Computed values

Q: What does DFT-LDA give for Nb2W2Se5Te3 [P3m1, no. 156]?
A: The density of states within about 0.4 eV of the Fermi level is 0.431 states/eV per atom.

Task: estimate the DFT (PBE) result for TaTi7Si8 [Pmmm, no. 47].
Answer: density of states within about 0.4 eV of the Fermi level 0.604 states/eV per atom